Calculated properties

1. hydroxylated α-cristobalite SiO2(101) surface with a single-silanol density of 4.9 OH/nm², etch step (*O)3Si(OH) + HF(g) + H2O(g) → (*O)2SiF(OH) + *OH + H2O(g) (HF breaking the Si-O back bond, with H2O as the proton's relay), cell area 1.63 nm²: RPBE//r2SCAN+rVV10 (remark: not checked against measurements) co-adsorption energy of both molecules before reaction (negative if bound) -0.75 eV, reaction energy (from the separated reactants to the separated products) 0.65 eV, reaction energy (from the separated reactants to the separated products, at the best site found) -0.12 eV, reaction energy (from the separated reactants to the adsorbed products, before desorption) 0.41 eV